DFT results

| formula | symmetry | system | method | calculated band gap [eV] |
|---|---|---|---|---|
| BiIn2Sr | Pmmn | (100) facet, 4.9 Å thick film | DFT-r2SCAN | 0.00 |
| AuCu2Pd2 | Cmcm | - | DFT-HSE06 | 0.00 |